DFT results

With r2SCAN, we obtain for AgSc4 (#139) a field gradient Vzz (Ag) of -2.69 ×10²¹ V/m² and a field gradient's asymmetry (Ag) of 0.00.
Calculations on Na2AgSbI6 (R3) with r²SCAN+rVV10 yield a field gradient Vzz (Ag) of -0.145 ×10²¹ V/m², a field gradient's asymmetry (Ag) of 0.00, a field gradient Vzz (Sb) of 0.42 ×10²¹ V/m², a field gradient's asymmetry (Sb) of 0.00, a quadrupole coupling size (Sb) of 5.53 MHz and a highest NQR line (Sb) of 1.66 MHz.
With r2SCAN, we obtain for Ru2OF5 (#152) an other spins edge below the valence band top of 0.05 eV and an other spins edge above the conduction band bottom of 0.02 eV.
With r2SCAN, we obtain for GaNi14Hf (#123) a resistivity times mean free path along worst axis of 15.8 ×10⁻¹⁶ Ω m² and a spin polarisation of current of 49 %.
With r2SCAN, we obtain for IrMgSr2O6 (#225) a mean Bader basin volume (Sr) of 15.9 Å³, a mean Bader basin volume (Mg) of 4.3 Å³, a mean Bader basin volume (Ir) of 10.0 Å³ and a mean Bader basin volume (O) of 12.8 Å³.
Calculations on RuCo2Cr (#123) with r2SCAN yield a site moments (Cr) of -2.80 μB, a site moments (Co) of 1.80 μB and a site moments (Ru) of 1.16 μB.
With HSE06, we obtain for Co2KRbBr8 (#1) a computed least direct gap of 2.16 eV.
With r2SCAN, we obtain for Cu5Pd6Mg (#71) a states at the Fermi level of 0.25 per eV per atom.
Calculations on Zr2GaGe3 (Amm2) with r2SCAN yield a unscreened plasma energy of free electrons of 3.89 eV, a least unscreened plasma energy over polarisations of 2.91 eV, a lowest plasmon of 17.51 eV, a sunlight absorbed by an opaque piece of 45 %, a daylight through a 10 nm film of 17 % and a width of hyperbolic range of 0.00 eV.
With r2SCAN, we obtain for GaLiGeO4 (#148) an electrons per atom (filled shells, Ge 4p) of 1.0, a band centre from the valence band top (filled shells, Ge 4p) of -4.31 eV, an electrons per atom (filled shells, O 2p) of 5.0 and a band centre from the valence band top (filled shells, O 2p) of -2.31 eV.
Calculations on RbAgYF5 (C2/c) with HSE06 yield a computed least direct gap of 4.85 eV and a computed band gap with spin-orbit coupling of 4.78 eV.
Calculations on AcI2F (#160) with r²SCAN+rVV10 yield a nearest neighbours (Ac–F) of 2.55 Å and a nearest neighbours (Ac–I) of 3.41 Å.
Calculations on LaPt2Sb2 (P4/nmm) with r2SCAN yield a volume of 23.0 Å³/atom.
With r²SCAN+rVV10, we obtain for Ba4BiSbO (Cmcm) a volume of 36.4 Å³/atom.
Calculations on Ag2Y3Si3 (#63) with r2SCAN yield a states at the Fermi level per eV per atom of its element (Y 4d) of 0.40, a states at the Fermi level per eV per atom of its element (Ag 4d) of 0.035 and a states at the Fermi level per eV per atom of its element (Si 3p) of 0.12.
Calculations on IrTa7 (#200) with r2SCAN yield an interband ε2 (0.5 eV) of 96, an interband ε2 (0.75 eV) of 65, an interband ε2 (1 eV) of 45, an interband ε2 (1.25 eV) of 37, an interband ε2 (1.5 eV) of 33 and an interband ε2 (2 eV) of 30.